Crystal	Case	Functional	Remark	Result
gaseous BF3(PMe3)	name: trifluoro(trimethylphosphine)boron	binary-encounter-Bethe (BEB) theory on G0W0 levels//ωB97X-D3(BJ)	not checked against measurements	energy of the electron-impact ionisation cross-section maximum 88 eV
Co(CO)3(NO)* dissociation to Co(CO)3* and NO* on Al–Co-terminated CoAl(110) with an adlayer of 14.3 Al atoms nm⁻²	0.91 nm² cell	harmonic transition-state theory on rev-vdW-DF2	this method missed its lab check on clean surfaces' barriers; the surface itself rearranges; only an estimate, as no saddle converged; may be too fast, as any rise to the separated fragments isn't counted	log10 γ at 300 °C, γ = reaction probability per gas-surface collision 0.0